With ωB97M-V//ωB97X-D3(BJ), we obtain for the exchange reaction ReCl5(g) + AlI3(g) → ReCl4I(g) + AlClI2(g) (remark: not checked against measurements; strong spin-orbit coupling is left out) a reaction enthalpy at 298 K of -23.3 kJ/mol, a Gibbs energy of reaction at 100 °C and 1 bar of -30.4 kJ/mol, a Gibbs energy of reaction at 200 °C and 1 bar of -32.3 kJ/mol, a Gibbs energy of reaction at 300 °C and 1 bar of -34.2 kJ/mol and a Gibbs energy of reaction at 400 °C and 1 bar of -36.1 kJ/mol.

With ωB97M-V//ωB97X-D3(BJ), we obtain for the gas-phase reaction Mo(N(CH3)2)4 + cyclo[NHSiH2NHSiH2] → Mo(cyclo[NSiH2NHSiH2])(N(CH3)2)3 + HN(CH3)2 (second reactant: a molecular model of a silazane ring of two Si; surface modeled: silicon nitride) (remark: not checked against measurements; a structure keeps a stray imaginary mode) a reaction enthalpy at 298 K of -1.2 kJ/mol, a Gibbs energy of reaction at 100 °C and 1 bar of -7.3 kJ/mol, a Gibbs energy of reaction at 200 °C and 1 bar of -8.4 kJ/mol, a Gibbs energy of reaction at 300 °C and 1 bar of -9.3 kJ/mol and a Gibbs energy of reaction at 400 °C and 1 bar of -10.1 kJ/mol.